Computed values

Task: estimate the LAK result for hexagonal scandium orthophosphate in P6₂22.
Answer: CBM effective mass 0.60 m_0

Task: estimate the DFT-r2SCAN result for trigonal ordered Ba₁.₅Sr₀.₅GeO₃ in P3̄m1.
Answer: CBM effective mass 0.77 m_0

Task: estimate the DFT-PBEsol result for orthorhombic YLa₃Mg₂O₈ in Amm2.
Answer: CBM effective mass 0.54 m_0

Task: estimate the DFT-PBEsol result for rhombohedral BiInLi₂Br₆ in R3̄ (remark: doubtful).
Answer: CBM effective mass 0.55 m_0

Q: What does DFT-r2SCAN give for orthorhombic sulfur(IV) oxide in Aea2 (P = 1.5 GPa)?
A: The CBM effective mass is 2.29 m_0.

Q: What does DFT-HSE06 give for rhombohedral BFO (applied [11̄00]–[112̄0] shear of +1.8%)?
A: The CBM effective mass is 2.06 m_0.

Task: estimate the DFT-PBEsol result for tetragonal LiSrSeF in P4/nmm.
Answer: CBM effective mass 0.47 m_0

Q: What does DFT-r2SCAN give for tetragonal Ag₂SrS₂ in I4/mmm?
A: The CBM effective mass is 0.19 m_0.

Q: What does DFT-PBEsol give for triclinic CoMgCl₃I in P1 (remark: doubtful)?
A: The CBM effective mass is 5.01 m_0.

Task: estimate the r2SCAN+rVV10 result for rhombohedral YClAt₂ in R3m (same cell size and shape as LaClAt₂) (remark: doubtful).
Answer: CBM effective mass 0.80 m_0

Q: What does DFT-r2SCAN give for tetragonal ZrAu₃NaTe₄ in P4̄2m (ε_biax = -3.6% in the (100) plane, all other strains zero)?
A: The CBM effective mass is 0.67 m_0.

Q: What does DFT-PBEsol give for monoclinic IrPTe in P2₁/c (remark: doubtful: two programs disagree under PBEsol)?
A: The CBM effective mass is 0.78 m_0.

Q: What does DFT-r2SCAN give for YIn5AlN7 in R3m?
A: The CBM effective mass is 0.14 m_0.

Q: What does SCAN give for monoclinic Lu₂Ba₂O₅ in C2/m?
A: The CBM effective mass is 0.41 m_0.

Q: What does DFT (LDA) give for monoclinic Na₂SiN₂ in C2/m (same cell size and shape as Na₂CN₂)?
A: The CBM effective mass is 0.29 m_0.

Task: estimate the SOGGA result for triclinic C₈H₁₀N₂O₆ in P1 (-2.4% [100] uniaxial strain).
Answer: CBM effective mass 6.16 m_0

Task: estimate the DFT-r2SCAN result for orthorhombic Li₂RbBrCl₂ in Immm.
Answer: CBM effective mass 0.41 m_0

Task: estimate the optB88-vdW result for a sheet of WMoS3Te (+1.6% biaxial strain in its plane).
Answer: CBM effective mass 0.40 m_0

Task: estimate the DFT (LDA) result for Li2BaSnO4 in I-42m.
Answer: CBM effective mass 0.44 m_0

Task: estimate the SCAN result for K2PdH3Cl in Amm2 (remark: doubtful).
Answer: CBM effective mass 0.77 m_0

Q: What does TASK give for 3R-Lu₂CCl₂ (P = 2 GPa)?
A: The CBM effective mass is 0.52 m_0.

Q: What does r2SCAN-L give for perovskite BiSrO₃ ((010) in-plane biaxial strain of +3%)?
A: The CBM effective mass is 0.41 m_0.

Task: estimate the BLYP result for monoclinic ordered CsAuSe₀.₅S₂.₅ in C2.
Answer: CBM effective mass 0.63 m_0

Task: estimate the PBEsol+D3 result for monoclinic ordered Mg₂TeI₁.₅Br₀.₅ in Cm (remark: doubtful).
Answer: CBM effective mass 0.31 m_0